Calculated properties

DFT-r2SCAN gives AlB2-type ZrB2 ((11-20) in-plane biaxial strain of -0.8%) a DOS near EF (about ±0.2 eV) of 0.099 states/eV per atom, a ħω_p (directional average) of 4.533 eV, a direction-averaged ρλ of 23.19 10⁻¹⁶ Ω m², a strain-induced change in total energy of 2.511 meV atom⁻¹ and a mean in-plane stress σ∥ (positive = tensile) of -4.981 GPa. DFT (LDA) gives A15 Mo3Al a DOS near EF (about ±0.2 eV) of 0.403 states/eV per atom. DFT-PBEsol gives LuS [Fm-3m] (on the lattice of LaS) a DOS near EF (about ±0.2 eV) of 0.601 states/eV per atom, an average Fermi velocity of 6.902 10⁵ m/s, an elastic stiffness c11 of 41.45 GPa, an elastic stiffness c12 of 9.13 GPa, an elastic stiffness c44 of 6.07 GPa and a ħω_p (directional average) of 5.929 eV. DFT (LDA) gives Ta2RuCu [#99] a DOS near EF (about ±0.2 eV) of 0.489 states/eV per atom and an average Fermi velocity of 3.933 10⁵ m/s. DFT-PBEsol predicts that TaP [#187] has a DOS near EF (about ±0.2 eV) of 0.153 states/eV per atom, an average Fermi velocity of 3.655 10⁵ m/s, a shear modulus (VRH average) of 133.4 GPa, a VRH Young's modulus of 332.0 GPa, an elastic stiffness c11 of 309.1 GPa and an elastic stiffness c12 of 125.7 GPa. optB88-vdW predicts that Ti2ZrC3 [I4/mmm] has a DOS near EF (about ±0.2 eV) of 0.137 states/eV per atom. DFT (LDA) predicts that TaNb2N3 [#187] (remark: doubtful) has a DOS near EF (about ±0.2 eV) of 0.098 states/eV per atom. revPBE predicts that CrB-type NiB has a DOS near EF (about ±0.2 eV) of 0.288 states/eV per atom and an average Fermi velocity of 4.710 10⁵ m/s.